First-principles data

compound, space group, case, method, remark, result
(11-20) hcp elemental rhodium surface, "P6_3/mmc, no. 194", 9.5 Å thick, DFT-PBEsol, -, average DOS within approximately ±0.2 eV of the Fermi level 1.916 states/eV per atom
Pt3S2Se4, C2/m, "(010) surface, 3.7 Å film", DFT-PBEsol, -, average DOS within approximately ±0.2 eV of the Fermi level 0.371 states/eV per atom
(010) Na2CuO2 surface, "Immm, no. 71", 9.1 Å thick, DFT-PBE, doubtful, average DOS within approximately ±0.2 eV of the Fermi level 0.191 states/eV per atom; spin polarization around the Fermi energy 31.57 %; largest atomic spin magnetic moment 0.498 μB
1T-titanium(IV) selenide, "P-3m1, no. 164", -, LDA (VWN), -, average DOS within approximately ±0.2 eV of the Fermi level 0.327 states/eV per atom; average electron speed at the Fermi level 4.257 10⁵ m/s
(010) FeNiB2 surface, "P2_1/m, no. 11", 6.0 Å thick, DFT-PBEsol, doubtful, average DOS within approximately ±0.2 eV of the Fermi level 0.515 states/eV per atom
(101) ε-titanium(II) hydride surface, "I4/mmm, no. 139", 12.6 Å thick, DFT (LDA), -, average DOS within approximately ±0.2 eV of the Fermi level 0.520 states/eV per atom
(110) CoCu2 surface, "I4/mmm, no. 139", 3.5 Å thick, DFT-PBEsol, -, average DOS within approximately ±0.2 eV of the Fermi level 0.725 states/eV per atom; spin polarization around the Fermi energy -52.07 %; largest atomic spin magnetic moment 1.770 μB
(10-10) hexagonal diamond elemental tin surface, -, "d_slab = 11.9 Å, hydrogen termination", DFT-PBE, -, average DOS within approximately ±0.2 eV of the Fermi level 0.017 states/eV per atom; E_surf with the bulk solid and H2 molecules as reference states 0.322 J/m2
LaIn3, Pm-3m, "(111) surface, 11.1 Å film", vdW-DF-C09, -, average DOS within approximately ±0.2 eV of the Fermi level 0.618 states/eV per atom
(110) CsCl-type YCu surface, -, 14.7 Å thick, DFT-r2SCAN, -, average DOS within approximately ±0.2 eV of the Fermi level 0.731 states/eV per atom
NaMoO2, "R-3m, no. 166", -, WC, -, average DOS within approximately ±0.2 eV of the Fermi level 0.268 states/eV per atom; average electron speed at the Fermi level 6.488 10⁵ m/s
Pt2Mo-type VNi2, Immm, "(001) surface, 11.3 Å film", DFT-PBE, -, average DOS within approximately ±0.2 eV of the Fermi level 1.202 states/eV per atom